Calculated properties

Nb2TaGe2 (P4/mbm)
functional: DFT (r2SCAN)
nearest neighbours (Ge–Ge): 2.57 Å
nearest neighbours (Nb–Ge): 2.61 Å
nearest neighbours (Ta–Ge): 2.67 Å

Pb2CaRa3O6 (P-3m1)
functional: DFT (r2SCAN)
nearest neighbours (Pb–O): 2.15 Å
nearest neighbours (Ca–O): 2.33 Å
nearest neighbours (Ra–O): 2.86 Å

Bi4PtPdSr2 (Amm2)
functional: r²SCAN+rVV10
nearest neighbours (Pd–Bi): 2.68 Å
nearest neighbours (Pt–Bi): 2.69 Å
nearest neighbours (Sr–Bi): 3.53 Å

C11H13NO3S (P-1)
functional: r²SCAN+rVV10
nearest neighbours (H–N): 1.03 Å
nearest neighbours (C–H): 1.08 Å
nearest neighbours (C–O): 1.21 Å
nearest neighbours (C–C): 1.39 Å
nearest neighbours (C–S): 1.67 Å

Rb2HfI5Br (I4mm)
functional: r²SCAN+rVV10
nearest neighbours (Hf–Br): 2.58 Å
nearest neighbours (Hf–I): 2.83 Å
nearest neighbours (Rb–I): 3.99 Å

TlPCl3 (P-1)
functional: r²SCAN+rVV10
nearest neighbours (P–Cl): 2.06 Å
nearest neighbours (Tl–Cl): 2.99 Å

GaPbKF6 (P312)
functional: DFT (r2SCAN)
nearest neighbours (Ga–F): 1.91 Å
nearest neighbours (Pb–F): 2.44 Å
nearest neighbours (K–F): 2.70 Å

Mn2Na2Br7 (C2/m)
functional: r²SCAN+U+rVV10
nearest neighbours (Mn–Br): 2.47 Å
nearest neighbours (Na–Br): 2.86 Å

NiZn15 (P-6m2)
functional: DFT (r2SCAN)
nearest neighbours (Ni–Zn): 2.58 Å
nearest neighbours (Zn–Zn): 2.61 Å

VSnCuS4 (Imma)
functional: DFT (r2SCAN)
nearest neighbours (Cu–S): 2.30 Å
nearest neighbours (V–S): 2.46 Å
nearest neighbours (Sn–S): 2.56 Å

AgLiSb2Se4 (P2/m)
functional: DFT (r2SCAN)
nearest neighbours (Li–Se): 2.84 Å
nearest neighbours (Ag–Se): 2.85 Å
nearest neighbours (Sb–Se): 2.88 Å

magnesium hexafluorogermanate (P312)
functional: DFT (r2SCAN)
nearest neighbours (Ge–F): 1.80 Å
nearest neighbours (Mg–F): 2.00 Å